DFT results

DFT-PBEsol run on KAuO2 (Cmcm) finished: computed bandgap energy = 1.50 eV
WC run on AlInGa2O6 (P-3m1) finished: effective mass of electrons = 0.23 m₀
DFT-PBEsol run on tetragonal HfSF2 (P4/mmm) finished: isotropic shear modulus μ (Hill approximation) = 47.23 GPa, VRH Young's modulus = 122.5 GPa, single-crystal elastic constant C11 = 249.3 GPa, single-crystal elastic constant C12 = 10.86 GPa, single-crystal elastic constant C13 = 13.94 GPa
PBE+U run on SrInCrF6 (P-31c) finished: maximum site-projected spin moment = 2.910 μB
DFT (r2SCAN) run on ordered GeS1.5Se0.5, nanosheet, in the Sn2S3Se lattice (remark: doubtful) finished: valence band maximum below the vacuum level = 6.98 eV
PBE+U run on ScMnBO4 (Pmc21) finished: V/N = 11.1 Å3/atom
DFT-PBEsol run on orthorhombic KBiTi2O6 (Pmm2) (remark: doubtful) finished: length of lattice vector c = 4.237 Å
SevenNet-0+D3(BJ) (machine-learned potential) run on KCdSb (P4/nmm) (remark: without LO-TO splitting) finished: highest Γ-point phonon frequency = 131 1/cm
DFT-PBEsol run on β-silicon nitride, (11-20) in-plane biaxial strain of +2.25% finished: length of lattice vector c = 2.977 Å, volumetric mass density = 3.090 g/cm3, nearest-neighbor distance averaged over all atoms = 1.747 Å, minimum first-shell distance around Si = 1.741 Å, d_max from Si to its first coordination shell = 1.771 Å, relative change in the (11-20) interplanar spacing = -1.666 %; vs measured: unstrained Si3N4 (β (hP14), P63/m): a = 7.608, c = 2.911 Å; unstrained Si3N4 (β, P63/m): density = 3.187 g/cm³ (X-ray density)
PET-OMat-S (machine-learned potential) run on rhombohedral AlGa4P3As2 (R3m) finished: single-crystal elastic constant C44 = 38.90 GPa
DFT (LDA) run on tetragonal CaYGaO4 (I4mm), in the CaYAlO4 lattice finished: computed smallest direct gap = 4.148 eV
r2SCAN+rVV10 run on tetragonal ordered Sn0.5Ge0.5O (P4/nmm), (001) in-plane biaxial strain of +0.8% (remark: doubtful) finished: hole conductivity effective mass (directional harmonic mean) = 0.848 m₀
DFT-PBEsol run on ZrTaNb2N4 (R-3m) finished: V/N = 10.8 Å3/atom
PW91 run on Bi3SbS6, sheet (remark: doubtful) finished: valence band maximum below the vacuum level = 6.12 eV
PET-OMat-S+D3(BJ) (machine-learned potential) run on orthorhombic BaBr2 (Pnma) (remark: without LO-TO splitting) finished: highest Γ-point phonon frequency = 133 1/cm
HSE06@PBE run on monoclinic Zn2SnSiN4 (Pc) finished: computed smallest direct gap = 2.469 eV